Calculated properties

KNaCa2Cl6 (R3) | derived from a switching path (energies and Berry phases in r2SCAN) | ideal polarisation-reversal field divided by the depolarising field P/ε0: 7.40 % | ratio of the polar well depth to the switching barrier: 100 %